Calculated properties

| Compound | Space group | observed | Functional | Result |
|---|---|---|---|---|
| BiGaO$_6$Sr$_2$ | P2$_1$/c, No. 14 | - | HSE06 | computed band gap 1.97 eV |
| CsInO$_6$Zr$_2$ | P$\bar{1}$, No. 2 | - | r2SCAN | formation energy -2.92 eV per atom |
| La2Rh2Br | P63/mmc | - | r²SCAN+rVV10 | formation energy -1.12 eV per atom |
| rhombohedral CuI | R$\bar{3}$m, No. 166 | CuI (sphalerite, F-43m): band gap = 2.95 eV (298 K, direct) | HSE06+D3 | computed band gap 2.98 eV |